Computed values

Crystal; Symmetry; Case; Functional; Result; lab value
BaCrO4 (barium chromate); Pnma; (100)-oriented surface, 4.5 Å thick film; HSEsol; theoretical smallest valence-to-conduction band gap at the same k-point 4.581 eV; bulk BaCrO4 (Pnma): band gap = 2.63 eV
merenskyite (palladium ditelluride); -; -; r2SCAN+SOC; density of states within about 0.4 eV of the Fermi energy 0.481 states/eV per atom; -